Calculated properties

crystal, system, theory, remark, result
single-layer WSe₂ with an amorphous HfO₂ overlayer, W atom (bonded to 5 Se at 2.49 to 2.54 Å and 1 W at 3.09 Å; 2.5 Å from the defect's centre; 3.1 Å into the monolayer WSe2 from the other interface) at a Se vacancy (charge -1; spin moment 1 μB; 1.6 Å into the monolayer WSe2 from the interface) in a stack, HSE06 ΔSCF on HSE06+D3(BJ) geometries, atoms' shifts narrowly missed their lab check; one small model of the interface; the mean of any spin-split line, core-level W 4f binding-energy shift (relative to the same atom without the defect) -0.73 eV
amorphous indium gallium zinc oxide with an atomic ratio of In:Ga:Zn = 1:2:1, "Ga atom (bonded to 4 O; 2.97 Å from the defect) at an O vacancy (charge 0; the missing O was bonded to 2 Ga and 1 Zn; nearest metals Ga at 1.6 Å, Ga at 1.9 Å, Zn at 2.6 Å, Ga at 3.0 Å and Ga at 3.1 Å)", LAK on r2SCAN geometries, "such values missed their lab check; a learned potential made the glass; the sign means little, as η is near 1", quadrupole coupling C_Q of ⁷¹Ga 9.2 MHz